fourth transition state in the aqueous cleavage of the Si-N bond of Si(NH2)3-NHSiH3 (a cluster model of silicon nitride) by water (helped by F⁻), 3 further explicit waters, etchant at 1 mol/L, associative path; at this point: Si-N breaks
functional: B3LYP-D4/C-PCM
d(Si–N) for the bond to the leaving group: 2.409 Å
imaginary frequency magnitude: 134 cm⁻¹

first transition state in the aqueous cleavage of the Si-N bond of Si(OH)F2-NHSiH3 (a cluster model of silicon nitride) by HF with H3O⁺, 3 further explicit waters, etchant at 1 mol/L, its parts already together, associative path; at this point: Si-F forms and 2 H transfers
functional: B3LYP-D4/C-PCM
d(Si–N) for the bond to the leaving group: 1.688 Å
imaginary frequency magnitude: 190 cm⁻¹
silicon–fluorine separation along the forming bond: 2.265 Å
forming bond–leaving group bond angle: 81 deg

fourth transition state in the aqueous cleavage of the Si-N bond of Si(OH)2F-NHSiH3 (a cluster model of silicon nitride) by water (helped by H3PO4), 3 further explicit waters, etchant at 1 mol/L, associative path; at this point: Si-N breaks
functional: B3LYP-D4/C-PCM
d(Si–N) for the bond to the leaving group: 2.923 Å
imaginary frequency magnitude: 77 cm⁻¹

the second transition state in the aqueous cleavage of the Si-N bond of Si(NHSiH3)2(NH2)-NH2 (a cluster model of silicon nitride) by HF2⁻, 3 further explicit waters, etchant at 1 mol/L, associative path; at this point: Si-N breaks
functional: B3LYP-D4/C-PCM
d(Si–N) for the bond to the leaving group: 2.721 Å
imaginary frequency magnitude: 101 cm⁻¹

second intermediate in the aqueous cleavage of the Si-N bond of Si(OSiH3)3-NHSiH3 (a cluster model of silicon oxynitride) by HF2⁻, 3 further explicit waters, etchant at 1 mol/L, associative path; at this point: adduct
functional: B3LYP-D4/C-PCM
d(Si–N) for the bond to the leaving group: 1.948 Å
internuclear separation R(Si–F) of the new bond: 1.729 Å
bond angle between the newly attached and departing groups: 178 deg

third transition state in the aqueous cleavage of the Si-N bond of Si(NH2)3-N(SiH3)2 (a cluster model of silicon nitride) by HF with H3O⁺, 3 further explicit waters, etchant at 1 mol/L, its parts already together, associative path; at this point: H transfer
functional: B3LYP-D4/C-PCM
d(Si–N) for the bond to the leaving group: 1.742 Å
imaginary frequency magnitude: 289 cm⁻¹

the first transition state in the aqueous cleavage of the Si-N bond of SiF3-NHSiH3 (a cluster model of silicon nitride) by F⁻, no further explicit waters, etchant at 1 mol/L, associative path; at this point: Si-F forms
functional: B3LYP-D4/C-PCM
d(Si–N) for the bond to the leaving group: 1.660 Å
imaginary frequency magnitude: 108 cm⁻¹
silicon–fluorine separation along the forming bond: 2.780 Å
forming bond–leaving group bond angle: 65 deg

fourth transition state in the aqueous cleavage of the Si-N bond of SiF3-N(SiH3)2 (a cluster model of silicon nitride) by water (helped by NH3), 3 further explicit waters, etchant at 1 mol/L, associative path; at this point: Si-N breaks and H transfer
functional: B3LYP-D4/C-PCM
d(Si–N) for the bond to the leaving group: 2.049 Å
imaginary frequency magnitude: 759 cm⁻¹

third intermediate in the aqueous cleavage of the Si-N bond of Si(NH2)3-NHBH2 (a cluster model of SiBN) by HF with H3O⁺, 3 further explicit waters, etchant at 1 mol/L, its parts already together, associative path; at this point: adduct
functional: B3LYP-D4/C-PCM
d(Si–N) for the bond to the leaving group: 1.739 Å
internuclear separation R(Si–O) of the new bond: 1.644 Å
bond angle between the newly attached and departing groups: 125 deg

TS3 for H3PO4-assisted Si–N hydrolysis of Si(NH2)3-NHSiH3 (Si3N4 cluster model) in water, 3 further explicit waters, etchant at 1 mol/L, associative path; at this point: 3 H transfers
functional: B3LYP-D4/C-PCM
d(Si–N) for the bond to the leaving group: 1.720 Å
imaginary frequency magnitude: 518 cm⁻¹

fourth transition state in the aqueous cleavage of the Si-N bond of SiF3-NH2 (a cluster model of silicon nitride) by H3PO4, 3 further explicit waters, etchant at 1 mol/L, associative path; at this point: Si-N breaks and 4 H transfers
functional: B3LYP-D4/C-PCM
d(Si–N) for the bond to the leaving group: 2.611 Å
imaginary frequency magnitude: 223 cm⁻¹

second transition state in the aqueous cleavage of the Si-N bond of Si(NHSiH3)3-NH2 (a cluster model of silicon nitride) by water (helped by F⁻), 3 further explicit waters, etchant at 1 mol/L, associative path; at this point: Si-N breaks
functional: B3LYP-D4/C-PCM
d(Si–N) for the bond to the leaving group: 2.485 Å
imaginary frequency magnitude: 111 cm⁻¹

first intermediate in the aqueous cleavage of the Si-N bond of Si(CH2SiH3)(OH)2-NHSiH3 (a cluster model of SiCN) by F⁻, 3 further explicit waters, etchant at 1 mol/L, associative path; at this point: adduct
functional: B3LYP-D4/C-PCM
d(Si–N) for the bond to the leaving group: 1.760 Å
internuclear separation R(Si–F) of the new bond: 1.801 Å
bond angle between the newly attached and departing groups: 86 deg

the second intermediate in the aqueous cleavage of the Si-N bond of Si(OH)3-NHSiF3 (a cluster model of silicon nitride) by HF with H3O⁺, 3 further explicit waters, etchant at 1 mol/L, its parts already together, associative path; at this point: adduct
functional: B3LYP-D4/C-PCM
d(Si–N) for the bond to the leaving group: 1.741 Å
internuclear separation R(Si–F) of the new bond: 1.710 Å
bond angle between the newly attached and departing groups: 90 deg

the sixth intermediate in the aqueous cleavage of the Si-N bond of Si(NH2)F2-NHSiH3 (a cluster model of silicon nitride) by water (helped by H3PO4), 3 further explicit waters, etchant at 1 mol/L, associative path; at this point: adduct
functional: B3LYP-D4/C-PCM
d(Si–N) for the bond to the leaving group: 1.947 Å

gas-phase complex formed between NH3 and cyclic OSiH2OSiH2 before they react to yield NH2SiH2OSiH2OH, singlet; second reactant: a molecular model of a siloxane ring of two Si; surface modeled: silica
functional: ωB97X-D3(BJ)
Si-N bond distance (bond that forms during the reaction): 2.16 Å
MBO(Si–N) for the bond formed during the reaction: 0.43